{"formula": "AlEt3 adsorbed on bare hexagonal La2O3(0001)", "case": "intact molecule, surface coverage 0.83 nm^-2", "xc": "RPBE-D3//r2SCAN+rVV10", "remark": "not checked against measurements; counts from the monomer, though the vapour can be largely dimers", "adsorption energy (negative if bound) [eV]": -1.99}
{"formula": "In adsorbed on free-standing monolayer 1T-SnSe2", "xc": "r2SCAN+rVV10", "remark": "depends on the cell's size; not checked against measurements", "binding energy of the free neutral atom to the sheet (positive if bound) [eV]": 2.62}
{"formula": "Ga on As's site near the interface of pseudomorphic In0.5Ga0.5As on InP(001)", "case": "6.7 Å into the In0.5Ga0.5As from interface 1, at a site bonded to 2 Ga + 2 In", "xc": "HSE06", "remark": "one site in one model; one charge is only metastable; this method missed its lab check", "transition level above valence band of In0.5Ga0.5As (-1/-2) [eV]": 0.76, "transition level below conduction band of In0.5Ga0.5As (-1/-2) [eV]": -0.24, "transition level above valence band of InP (-1/-2) [eV]": 1.22, "transition level below conduction band of InP (-1/-2) [eV]": 0.10}
{"formula": "monoclinic zirconium dioxide", "case": "O(i) center, total spin moment of 0 μB in the +2 charge state and 1 μB in the +1 charge state", "xc": "HISS", "remark": "a lower electronic state was found; one charge is never the lowest (negative U); the carrier changes its orbital on the way; such barriers missed their lab check, and real ones can be far lower", "Marcus capture barrier (electron capture at charge +2) [eV]": 0.12}
{"formula": "cubic Y2O3", "sg": "Ia-3", "case": "Al on Y's site next to interstitial O, in its lowest form at each charge", "xc": "r²SCAN", "remark": "not checked against measurements", "relaxation volume (charge +2, Fermi level at the valence band top) [Å³]": -3.7, "relaxation volume (charge +2, Fermi level at the conduction band bottom) [Å³]": 5.0, "slope of the formation energy with tensile biaxial strain in the (001) plane (charge +2, Fermi level at the valence band top, minimum over orientations) [meV/%]": -41, "slope of the formation energy with tensile biaxial strain in the (001) plane (charge +2, Fermi level at the valence band top, maximum over orientations) [meV/%]": 171, "slope of the formation energy with tensile strain under uniaxial stress along [110] (charge +2, Fermi level at the valence band top, minimum over orientations) [meV/%]": -39, "slope of the formation energy with tensile strain under uniaxial stress along [110] (charge +2, Fermi level at the valence band top, maximum over orientations) [meV/%]": 96}
{"formula": "single adatom of Ru on Ta(110) with one quarter of its top-layer sites taken by Bi", "xc": "r2SCAN+rVV10", "remark": "the adatom is metastable, as it's lower once it enters or rearranges the surface; probably depends on the cell's size; the added element's arrangement is assumed", "energy change on exchange with a surface atom [eV]": -1.823}
{"formula": "amorphous oxide of In and Zn in the atomic ratio 1:1", "case": "O atom (bonded to 3 In and 1 Zn at 1.95 to 2.53 Å), undefected host, quenched structure no. 7", "xc": "LAK on r2SCAN geometries", "remark": "such values missed their lab check; a learned potential made the glass", "quadrupole coupling C_Q of ¹⁷O [MHz]": -2.04}
{"formula": "Ga at the Σ7 (321)[-111] symmetric tilt grain boundary in bcc Mo", "case": "substitutional at the most open Mo site, one solute per 0.93 nm²", "xc": "r²SCAN", "remark": "this method missed its lab check", "segregation energy from a substitutional site in bulk Mo (negative if bound) [eV]": -0.15}